Formula, Space group, Case, Theory, Remark, Result
Y3C2, "P-3m1, No. 164", -, r²SCAN+SOC, -, density of states within about 0.2 eV of the Fermi energy 0.325 states/eV per atom
VCoGe, "P63/mmc, No. 194", -, vdW-DF3-opt1, "doubtful: the average over energy may be far from the value at the Fermi level itself, and can even change the other way", density of states within about 0.2 eV of the Fermi energy 1.037 states/eV per atom
MgP3, "R-3m, No. 166", -, HSEsol, -, density of states within about 0.2 eV of the Fermi energy 0.219 states/eV per atom
TaRhNi, "P63/mmc, No. 194", -, DFT-PBEsol, doubtful, density of states within about 0.2 eV of the Fermi energy 0.415 states/eV per atom
CaCrMnP2, "I-4m2, No. 119", -, DFT-HSE06, doubtful: it relaxed to a cell whose proportions differ from the given one's by over 8%, density of states within about 0.2 eV of the Fermi energy 0.358 states/eV per atom; spin polarization near the Fermi level 1.13 %; max. atomic spin moment ms 3.803 Bohr magnetons
Al2NP, P-4m2, -, DFT (LDA), "doubtful: the average over energy may be far from the value at the Fermi level itself, and can even change the other way", density of states within about 0.2 eV of the Fermi energy 0.140 states/eV per atom
Rh5Cd, "P4/mmm, No. 123", under uniaxial strain of +1.2% in the [110] direction, DFT-r2SCAN, -, "density of states within about 0.2 eV of the Fermi energy 1.280 states/eV per atom; strain-induced change in total energy 1.634 meV atom⁻¹; σ (uniaxial, tension positive) 2.916 GPa"
ZrTa2C, "Cmmm, No. 65", under biaxial strain of -1% in the (001) plane, r²SCAN+SOC, -, density of states within about 0.2 eV of the Fermi energy 0.515 states/eV per atom; average Fermi velocity 3.875 10⁵ m/s; strain-induced change in total energy 4.636 meV atom⁻¹; average in-plane stress (tensile positive) -4.623 GPa
BaCaAg2Sn2, "Imm2, No. 44", under biaxial strain of -0.75% in the (100) plane, DFT-PBEsol, -, density of states within about 0.2 eV of the Fermi energy 0.362 states/eV per atom; strain-induced change in total energy 0.694 meV atom⁻¹; average in-plane stress (tensile positive) -0.580 GPa
Pd3Si2, "R-3m, No. 166", "(0001)-plane biaxial strain: +2.4%, cell clamped out of plane", DFT-PBEsol, -, density of states within about 0.2 eV of the Fermi energy 0.496 states/eV per atom; strain-induced change in total energy 16.35 meV atom⁻¹; average in-plane stress (tensile positive) 7.228 GPa
Ga, "Cmcm, No. 63", -, DFT-HSE06, -, density of states within about 0.2 eV of the Fermi energy 0.312 states/eV per atom; average Fermi velocity 14.82 10⁵ m/s
Ti3Cu4Ga2, "P-62m, No. 189", -, optB88-vdW, -, density of states within about 0.2 eV of the Fermi energy 0.638 states/eV per atom
HfZrInN, P-3m1, -, WC, -, density of states within about 0.2 eV of the Fermi energy 0.384 states/eV per atom
Ag3Pd, "I4/mmm, No. 139", -, DFT (LDA), -, density of states within about 0.2 eV of the Fermi energy 0.294 states/eV per atom; average Fermi velocity 10.06 10⁵ m/s
Ag3Sb, Pmmn, -, r²SCAN+SOC, -, density of states within about 0.2 eV of the Fermi energy 0.184 states/eV per atom
Ca2AuAl7, "P-4m2, No. 115", -, AM05, doubtful, density of states within about 0.2 eV of the Fermi energy 0.199 states/eV per atom